Calculated properties

zinc-blende InSb (space group #216), -2% [110] uniaxial strain by PBE → energy relative to the unstrained cell 2.320 meV/atom, uniaxial stress, positive in tension -1.058 GPa
TiRuO<sub>4</sub> (space group #14), ε<sub>biax</sub> = +3% in the (010) plane by MACE-MPA-0 (machine-learned potential) → energy relative to the unstrained cell 20.98 meV/atom, mean in-plane stress, positive in tension 10.83 GPa
CaTaFe<sub>4</sub> (space group #216), ε<sub>biax</sub> = +2% in the (001) plane by MACE-MPA-0 (machine-learned potential) → energy relative to the unstrained cell 5.341 meV/atom, mean in-plane stress, positive in tension 2.824 GPa
ZnCdSn<sub>2</sub>O<sub>6</sub> (space group #8), -1.5% [001] uniaxial strain by SevenNet-l3i5 (machine-learned potential) → energy relative to the unstrained cell 0.312 meV/atom, uniaxial stress, positive in tension -0.510 GPa
Cd<sub>3</sub>ZnS<sub>4</sub> (space group #6), ε<sub>biax</sub> = -0.5% in the (001) plane by Stillinger-Weber (force field) → energy relative to the unstrained cell 0.509 meV/atom, mean in-plane stress, positive in tension -0.696 GPa
AgFeF<sub>4</sub> (space group #65), uniaxial [100] strain of -1.5%, laterally clamped by MACE-MPA-0 (machine-learned potential) → energy relative to the unstrained cell 1.601 meV/atom, uniaxial stress, positive in tension -2.264 GPa
InGaO<sub>3</sub> (space group #155), ε<sub>biax</sub> = +1% in the (0001) plane by PBEsol → energy relative to the unstrained cell 2.409 meV/atom, mean in-plane stress, positive in tension 3.664 GPa
ZrTaC<sub>2</sub> (space group #25), under biaxial strain of -2.25% in the (001) plane, other dimensions fixed by PBEsol (remark: doubtful) → energy relative to the unstrained cell 28.06 meV/atom
AuHO (space group Aem2), -0.8% biaxial strain in the (100) plane by CHGNet 0.3.0+D3(BJ) (machine-learned potential) → energy relative to the unstrained cell 0.415 meV/atom, mean in-plane stress, positive in tension -0.704 GPa
Ge<sub>2</sub>ZrTiO<sub>8</sub> (space group #3), ε<sub>biax</sub> = -0.75% in the (001) plane by r2SCAN → energy relative to the unstrained cell 1.268 meV/atom, mean in-plane stress, positive in tension -2.148 GPa
GaAlNP (space group Cm), -0.8% biaxial strain in the (001) plane by r2SCAN → energy relative to the unstrained cell 1.403 meV/atom, mean in-plane stress, positive in tension -1.830 GPa
Nb3MoSe8 (space group Pmm2), -1.5% biaxial strain in the (010) plane by r2SCAN (remark: doubtful: it includes the strain energy of another functional's geometry) → energy relative to the unstrained cell 13.84 meV/atom
FePtNi<sub>6</sub> (space group #123), +1% [110] uniaxial strain by EAM (force field) → energy relative to the unstrained cell 0.594 meV/atom, uniaxial stress, positive in tension 1.682 GPa
SnPb<sub>2</sub>S<sub>3</sub> (space group #71), ε<sub>biax</sub> = +3% in the (001) plane by WC → energy relative to the unstrained cell 14.11 meV/atom, mean in-plane stress, positive in tension 2.925 GPa
β-NaS, under biaxial strain of +3% in the (11-20) plane, other dimensions fixed by PBE+D3 → energy relative to the unstrained cell 7.027 meV/atom, mean in-plane stress, positive in tension 1.507 GPa
Sn<sub>4</sub>S<sub>5</sub>Se<sub>3</sub> (space group #8), under biaxial strain of -1.5% in the (001) plane, other dimensions fixed by PBEsol → energy relative to the unstrained cell 3.662 meV/atom, mean in-plane stress, positive in tension -1.595 GPa
MoSSe, 2D sheet, uniaxial strain ε<sub>yy</sub> = +1.6%, y in-plane and ⊥ shortest lattice vector by LDA → energy relative to the unstrained cell 2.735 meV/atom, uniaxial stress, positive in tension 1.949 N/m
Pb<sub>6</sub>PAs<sub>3</sub> (space group #166), ε<sub>biax</sub> = +1% in the (0001) plane by PBEsol → energy relative to the unstrained cell 0.676 meV/atom, mean in-plane stress, positive in tension 0.388 GPa
Si<sub>2</sub>CGe (space group #31), ε<sub>biax</sub> = -2.25% in the (001) plane by PBE (remark: doubtful) → energy relative to the unstrained cell 10.29 meV/atom
ZnSnO<sub>3</sub> (space group #12), ε<sub>biax</sub> = -0.8% in the (100) plane by rigid-ion Morse (force field) → energy relative to the unstrained cell 1.066 meV/atom, mean in-plane stress, positive in tension -1.767 GPa
TiZn<sub>2</sub> (space group #194), -1.5% [11-20] uniaxial strain by PET-OMat-S (machine-learned potential) → energy relative to the unstrained cell 1.760 meV/atom, uniaxial stress, positive in tension -2.471 GPa
Hg7SeSTe5 (space group Cm), (001) biaxial strain, ε = -0.75% by PET-OMAD-S (machine-learned potential) → energy relative to the unstrained cell 0.719 meV/atom, mean in-plane stress, positive in tension -0.490 GPa
GaAlN<sub>2</sub> (space group #156), under biaxial strain of +4.5% in the (0001) plane, other dimensions fixed by CHGNet 0.3.0 (machine-learned potential) → energy relative to the unstrained cell 54.34 meV/atom, mean in-plane stress, positive in tension 15.84 GPa
SnGeSb<sub>2</sub>Te<sub>5</sub> (space group #8), +2% [001] uniaxial strain by PBE → energy relative to the unstrained cell 1.100 meV/atom, uniaxial stress, positive in tension 0.594 GPa